DFT results

- Mg13Au2 (space group P-1, #2): r²SCAN calculated band gap 0.00 eV
- ZnCr2SnO6 (space group R3, #146): HSE calculated band gap 3.97 eV
- CsPb(CO3)2 (space group C2/c, #15): HSE calculated band gap 0.00 eV
- BaS3O9 (space group P21, #4): HSE calculated band gap 4.77 eV